| compound | space group | system | method | cell volume per atom [A^3/atom] |
|---|---|---|---|---|
| AuPd2V | P4/mmm, no. 123 | +1.5% uniaxial strain along [100] | HSE06 | 15.0 |
| MgZnSSe | R3m | +1.5% biaxial strain in the (10-10) plane | LDA | 22.4 |
| AgCaSeCl | R-3m, no. 166 | - | r²SCAN+D3(BJ) | 24.2 |
| MgBaC2N4 | P2/m, no. 10 | - | r2SCAN | 14.8 |
| SnZnK2SeTe3 | Cm, no. 8 | - | MACE-MPA-0 (machine-learned potential) | 36.9 |
| Al4Sb3As | P21 | - | PBEsol | 24.9 |
| InSc2N3 | P-3m1, no. 164 | +1% uniaxial strain along [0001] | rSCAN | 11.9 |
| BiLiOSe | P4/nmm, no. 129 | -1.5% biaxial strain in the (001) plane | r²SCAN+D3(BJ) | 17.1 |
| Li2KCsTe2 | P-3m1, no. 164 | - | LDA | 30.4 |
| Ge2Si | I41/amd, no. 141 | -1% biaxial strain in the (110) plane | Tersoff (force field) | 21.4 |
| AgNiTe | P4/nmm, no. 129 | - | r2SCAN | 18.6 |
| CdLiCsSe2 | I-4m2, no. 119 | - | MACE-MPA-0+D3(BJ) (machine-learned potential) | 28.0 |